Computed values

## a C vacancy near the interface of SiO2 on 4H-SiC(1-100), 1.2 Å into the 4H-SiC from interface 2, at a site bonded to 4 Si
HISS results
remark: one site in one model; not converged with the cell's size; the same calculation in HSE06 missed its lab check
Et − Ev (+2/0), 4H-SiC: 1.59 eV

## the aqueous cleavage of the Si-C bond of Si(OH)3-CH3 (a cluster model of a low-k organosilicate) by water, 4 further explicit waters, in pure water, an alternative to the lowest path found, dissociative path
PBE0-D3(BJ)/SMD//B3LYP-D4 results
remark: this method missed its lab check; rough, as a constrained structure stands in for a saddle
overall free-energy barrier ΔG‡ (25 °C, largest climb from the reactants or any earlier minimum): 194.7 kJ mol⁻¹

## reactant-side complex along the gas-phase abstraction path from Ga(CH₃)₃ + NH₂ to Ga(CH₂)(CH₃)₂ + NH₃, doublet
ωB97X-D3(BJ) results
C-H bond length (bond that breaks during the reaction): 1.09 Å
C–H Mayer BO (bond cleaved in the reaction): 0.97
N–H separation for the bond created by the reaction: 3.30 Å
Mayer bond order (MBO) of the N–H bond created during the reaction: 0.00

## hydroxylated m-HfO₂(001) with 7.6 bridging OH/nm², band of the O-H stretch of hydrogen-bonded OH bonded to two Hf (the lower in wavenumber of 2 such; one mode per cell) at the reacting site before the step O-H* + O-HfCl3* → (O)2HfCl2* + HCl (earlier: HfCl4 binds at O-H and loses Cl as HCl; one surface proton had also moved), 1.1 nm² cell
rev-vdW-DF2 results
⟨d⟩ of the stretching bonds: 1.008 Å

## GaN (P63mc) with Hg on 1.39% of the Ga sites (6.1×10²⁰ cm⁻³), periodic array of neutral dopants, at the undoped r2SCAN lattice, site symmetry 3m
r2SCAN results
remark: not checked against measurements
interatomic distance from Hg averaged over its first nearest neighbors (1NN): 2.212 Å
length of the shortest bond to mercury: 2.183 Å
longest Hg nearest-neighbor bond length: 2.221 Å
distance of Hg from the ideal lattice position: 0.06 Å
magnetic moment per dopant atom: 0.98 μ_B
mean radius R1 of the replaced atom's first coordination shell in the dopant-free host: 1.948 Å

## amorphous indium-gallium oxide (1:2 In:Ga), O atom (bonded to 2 In and 1 Ga; 3.08 Å from the defect) at an O vacancy (charge +2; the missing O was bonded to 2 In and 2 Ga; nearest metals Ga at 2.3 Å, In at 2.4 Å, Ga at 2.4 Å, In at 2.4 Å and Ga at 3.3 Å)
r2SCAN results
remark: not checked against measurements; a learned potential made the glass; without the cell's charged background, about 0.2 eV higher per unit of positive charge; with the core hole its sign may differ
O 1s BE shift (initial state only) vs. mean O BE of the defect-free film: -0.54 eV
initial-state O 1s core-level binding energy shift relative to the same atom in the defect-free structure: 0.07 eV

## clean (101)-oriented anatase-type TiO₂ surface, C atom (bonded to 3 H and C) of intact adsorbed EtOH, coverage 0.86 per nm²
r2SCAN+rVV10 results
r(C-H): 1.09 Å
bonded C–C distance: 1.51 Å
height along the surface normal, measured from the adsorbate-free slab's topmost heavy atom: 2.6 Å

## orthorhombic YCoGe₂ (Cmcm)
r2SCAN results
remark: not checked against measurements
SF, summed over both spins: 22.6 Å⁻²
average Fermi velocity: 5.98 ×10⁵ m/s
g(EF), electronic density of states per atom at the Fermi level: 0.422 states/(eV atom)

## bare Ir(111), band of the antisymmetric C-H stretch of CH3 bonded to C (4 modes per cell) at the reacting site before the step ZnEt* → Zn* + Et* (earlier: ZnEt2 dissociates at its bond to Et), 1.0 nm² cell
PBEsol results
⟨d⟩ of the stretching bonds: 1.108 Å

## amorphous gallium-zinc oxide (2:1 Ga:Zn), O atom (neighbours Ga at 1.90 Å (which has 4 O), Ga at 1.94 Å (4 O), Zn at 2.00 Å (4 O); 1.95 Å from the defect) at an O vacancy (charge +2; the missing O was bonded to 2 Ga and 1 Zn; nearest metals Zn at 1.8 Å, Ga at 2.1 Å, Ga at 2.6 Å, Zn at 3.0 Å and Ga at 3.3 Å), 1 eV broadening, energy scale calibrated to ZnO's measured peak
r2SCAN with half a core hole results
remark: such values missed their lab check; a learned potential made the glass
O K-edge onset energy (σ = 0.25 Mb): 532.48 eV
E_centroid (O K-edge XAS, 528–548 eV): 538.72 eV
X-ray absorption peak energy Ep (O K edge, 1st of 3 peaks): 534.5 eV
O K-edge XAS peak position (peak 2 of 3): 537.7 eV
energy position of peak 3 of 3 in the O K-edge absorption spectrum: 542.1 eV

## SiH2Cl adsorbed on Si-terminated MnP-type RhSi(011) (axes b < a < c) precovered with 4.4 CH2CHCH2 per nm², 1.58 nm² cell
rev-vdW-DF2 results
remark: this method missed its lab check on clean surfaces; the layer rearranges into a higher form than its reference, and a lower one may exist
formation energy taking SiH₄(g), HCl(g) and H₂(g) as reference states: -1.38 eV

## clean Au(111) surface after uptake of 6.9 F atoms/nm², removal of one surface atom as AuF(g), 0.87 nm² cell
r2SCAN+rVV10 results
remark: not checked against measurements; a rebuilt layer, which a real surface needn't reach; an upper bound
E_removal (easiest site found, any ligands from the surface): 3.34 eV